{"compound": "orthorhombic HfAl2CaO6", "space_group": "Imm2, #44", "system": "at 4 GPa", "method": "DFT (PBE)", "lattice constant a [Å]": 5.226, "lattice constant b [Å]": 7.418, "lattice constant c [Å]": 5.144, "density [g/cm³]": 6.136, "mean distance to the nearest neighbour [Å]": 1.938, "shortest distance from Ca to its first shell of neighbours [Å]": 2.189}
{"compound": "trigonal Cr2Mo4CN5", "space_group": "P3m1, #156", "system": "-2.4% (0001) biaxial strain", "method": "DFT (PBEsol)", "lattice constant a [Å]": 2.727, "lattice constant c [Å]": 16.65, "density [g/cm³]": 8.826, "mean distance to the nearest neighbour [Å]": 2.083, "shortest distance from Cr to its first shell of neighbours [Å]": 2.000, "longest distance from Cr to its first shell of neighbours [Å]": 2.029}
{"compound": "trigonal PtSn3Se8", "space_group": "P-3m1, #164", "system": "ε_biax = +1.6% in the (0001) plane, all other strains zero", "method": "rev-vdW-DF2", "energy relative to the unstrained cell [meV/atom]": 5.454, "mean in-plane stress, positive in tension [GPa]": 2.187}
{"compound": "KHg3NiF9", "space_group": "P-6c2", "method": "PBE+U", "volume [Å³ per atom]": 19.3}
{"compound": "hexagonal Zr2CTe", "space_group": "P63/mmc, #194", "method": "SevenNet-0 (machine-learned potential)", "remark": "without LO-TO splitting", "top optical phonon [cm⁻¹]": 371}
{"compound": "Ge2SSe", "system": "sheet", "method": "DFT (r2SCAN)", "calculated band gap [eV]": 1.21}
{"compound": "Fe2CoPt", "space_group": "R3m", "method": "DFT-LDA", "net moment [μB per atom]": 1.81}
{"compound": "Sb", "system": "two-dimensional crystal", "method": "DFT (r2SCAN)", "remark": "doubtful: it relaxed to a cell whose proportions differ from the given one's by over 8%", "ionization potential [eV]": 4.21}
{"compound": "tetragonal NiCo2Fe3", "space_group": "P4/mmm, #123", "method": "PET-OMat-S (machine-learned potential)", "bulk modulus [GPa]": 164}
{"compound": "rhombohedral GeSi3C6", "space_group": "R3m, #160", "system": "at 8 GPa", "method": "rev-vdW-DF2", "change in volume [%]": -6.417}
{"compound": "KLaAl2As2", "space_group": "Pm", "method": "DFT (PBE)", "mean distance from the K site to its 5 nearest neighbours [Å]": 3.407}
{"compound": "tetragonal TiHfO4", "space_group": "P-4m2, #115", "method": "PBE+U", "remark": "without LO-TO splitting", "top optical phonon [cm⁻¹]": 669}
{"compound": "orthorhombic TiSiO4", "space_group": "Cmmm, #65", "method": "GW (G0W0 from PBE)", "calculated band gap [eV]": 2.80}
{"compound": "cubic MnMg3O4", "space_group": "Pm-3m, #221", "system": "+2% (001) biaxial strain", "method": "PET-OMat-S (machine-learned potential)", "energy relative to the unstrained cell [meV/atom]": 6.203, "mean in-plane stress, positive in tension [GPa]": 4.650}
{"compound": "SnMg3O4", "system": "two-dimensional crystal", "method": "hybrid DFT (HSE06)", "remark": "doubtful", "ionization potential [eV]": 5.87}
{"compound": "BaZrO3", "space_group": "I4/m", "method": "SCAN", "hole mass (harmonic mean over directions) [m_e]": 2.270}
{"compound": "tetragonal VTiBa2O6", "space_group": "P4/mmm, #123", "system": "+3% strain applied along the [001] axis", "method": "SevenNet-0 (machine-learned potential)", "energy relative to the unstrained cell [meV/atom]": 2.044, "uniaxial stress, positive in tension [GPa]": 1.096}
{"compound": "cubic BiI", "space_group": "Pm-3m, #221", "method": "LDA (VWN)", "remark": "doubtful: it includes the strain energy of another functional's geometry", "energy relative to the C2/m structure [meV/atom]": 451.1}
{"compound": "rhombohedral ZnCd3SeTe3", "space_group": "R3m, #160", "method": "PET-OMat-S (machine-learned potential)", "remark": "without LO-TO splitting", "top optical phonon [cm⁻¹]": 180}
{"compound": "rhombohedral AlScGaInO6", "space_group": "R3, #146", "system": "+1.5% strain applied along the [0001] axis", "method": "MACE-MPA-0 (machine-learned potential)", "volume [Å³ per atom]": 11.0}
{"compound": "monoclinic AlGaNAs", "space_group": "Cm, #8", "system": "Cm-type order, 58% pairs of dissimilar atoms", "method": "DFT (PBEsol)", "volume [Å³ per atom]": 16.0}
{"compound": "orthorhombic SnC", "space_group": "Pmma, #51", "method": "DFT (PBEsol)", "volume [Å³ per atom]": 17.3}
{"compound": "PtPdCo4", "space_group": "R-3m", "method": "EAM (force field)", "elastic constant C11 [GPa]": 279.0, "elastic constant C12 [GPa]": 155.3, "elastic constant C13 [GPa]": 38.91, "elastic constant C33 [GPa]": 349.7, "elastic constant C44 [GPa]": -46.65}
{"compound": "orthorhombic Mo5Ta3", "space_group": "Pmmm, #47", "system": "+3% (010) biaxial strain", "method": "PET-MAD-S 1.6 (machine-learned potential)", "volume [Å³ per atom]": 17.0}
{"compound": "MnTe", "space_group": "F-43m", "system": "at 3 GPa", "method": "DFT (PBEsol)", "net moment [μB per atom]": 2.28}
{"compound": "monoclinic ZnMgSe2", "space_group": "Cm, #8", "system": "+0.8% (100) biaxial strain", "method": "DFT (r2SCAN)", "volume [Å³ per atom]": 24.7}
{"compound": "antiperovskite SnSr3O", "method": "DFT (PBEsol)", "energy of formation [eV per atom]": -1.59}
{"compound": "tetragonal ZrTiN2", "space_group": "P4/mmm, #123", "method": "DFT (PBEsol)", "volume [Å³ per atom]": 10.7}
{"compound": "monoclinic TaRbO3", "space_group": "C2/m, #12", "method": "DFT (PBEsol)", "calculated smallest direct gap [eV]": 3.640}
{"compound": "WO3", "space_group": "Pm-3m", "method": "B3LYP", "calculated smallest direct gap [eV]": 3.082, "experiment": "WO3 (P21/c): smallest direct gap 3.5 eV (direct optical gap, photoelectrochemical)"}
{"compound": "3R-MoS2", "space_group": "R3m, #160", "method": "GW (G0W0 from PBE)", "calculated band gap [eV]": 1.26}
{"compound": "rhombohedral PdPtRu2Si8", "space_group": "R3m, #160", "system": "at 6 GPa", "method": "PET-OMAD-S (machine-learned potential)", "volume [Å³ per atom]": 14.7}